Within r²SCAN+rVV10, the (10-11) surface of In2TeO6 (space group P321) (remark: may be polar) is found to have a specific surface energy of 1.47 J m-2.
Within DFT (r2SCAN), the (0001) surface of Pt5Si4 (space group P-3m1) is found to have a specific surface energy of 0.47 J m-2.
the (111) orthorhombic PdSi surface was studied in r²SCAN+rVV10, where its specific surface energy equals 1.54 J m-2.
Within DFT (r2SCAN), the (210) Na3SeF surface (space group Pm-3m) is found to have a specific surface energy of 0.56 J m-2.
Within DFT (r2SCAN), the (221) RuO2 surface (space group Pa-3) is found to have a specific surface energy of 1.71 J m-2.
the (100) KMg12O10F5 surface (space group P4/mmm) was studied in DFT (r2SCAN) (remark: may be polar), where its specific surface energy equals 0.99 J m-2.
the (110) BiCu2O4 surface (space group I4_1/a) was studied in r²SCAN+U+rVV10, where its specific surface energy equals 1.12 J m-2.
Within DFT (r2SCAN), the (20-1) facet of CuGa2O2(PO4) (space group C2) is found to have a specific surface energy of 0.84 J m-2.